Simulation summary

| Compound | Space group | Functional | Remark | Calculated band gap [eV] |
|---|---|---|---|---|
| Sr2SiTe2Se2 | #11 | r2SCAN+rVV10 | - | 1.31 |
| Nd2ZnPtO6 | #14 | HSE06 | 4f levels left out | 3.39 |